| compound | space group | method | remark | mean atomic volume [A^3/atom] |
|---|---|---|---|---|
| orthorhombic PtCoZr2 | Pmc2_1 | DFT (PBEsol) | - | 17.3 |
| rhombohedral AmRbO2F2 | R-3m | r2SCAN meta-GGA | - | 17.4 |
| tetragonal GaCd2LiSe4 | I-42m | DFT (PBEsol) | - | 25.7 |
| tetragonal SnNi2LaP | P4/nmm | DFT (PBEsol) | - | 17.5 |
| tetragonal ReMnSr2Si2 | P-4m2 | HSE06 hybrid DFT | - | 24.9 |
| tetragonal Ni5Pt4Ir | P4/mmm | PET-OMat-S (machine-learned potential) | - | 13.2 |
| hexagonal Mo2NbN3 | P6_322 | PET-MAD-S 1.6 (machine-learned potential) | - | 10.3 |
| orthorhombic Ag3Pt2Pd3 | Amm2 | PET-OMAD-S (machine-learned potential) | - | 15.3 |
| triclinic Ni7Co4Fe | P-1 | r2SCAN meta-GGA | - | 10.7 |
| Zr2N | P-3m1 | OFR2 | - | 16.1 |
| hexagonal Sn2Sc6Si | P-62m | DFT (PBEsol) | - | 21.8 |
| monoclinic AgPdF4 | P2_1/c | SevenNet-l3i5 (machine-learned potential) | - | 14.5 |
| triclinic BiSb5Se4S2Te3 | P1 | HSE06+D3 | - | 29.0 |
| rhombohedral W6Ta | R-3 | PET-MAD-S 1.6 (machine-learned potential) | - | 16.2 |
| hexagonal AlPtMg2 | P6_3/mmc | PET-OMAD-S (machine-learned potential) | - | 17.6 |
| monoclinic ordered Ta1.5Nb0.5O5 | Pm | r2SCAN meta-GGA | - | 17.3 |
| monoclinic Bi3SbS8 | Cm | HSE06+D3 | - | 24.1 |
| tetragonal Ni5CuSb2 | I4/mmm | DFT (PBEsol) | - | 12.7 |
| orthorhombic ordered Cd0.8Zn0.2S0.2Te0.8 | Imm2 | DFT (PBEsol) | - | 30.9 |
| Mn2Pd6Ag | C2/m | PET-OMat-S (machine-learned potential) | not the ground state | 15.5 |
| hexagonal Bi2Zr6Mg | P-62m | SevenNet-0 (machine-learned potential) | - | 23.7 |
| monoclinic Mg5SrTe2Se4 | C2 | r2SCAN meta-GGA | - | 24.1 |
| tetragonal Pb3Sn2SeTe4 | I4/mmm | DFT (PBEsol) | - | 31.5 |
| tetragonal ordered Pt3Al0.25Ga0.75 | P-42m | MACE-MPA-0 (machine-learned potential) | - | 15.3 |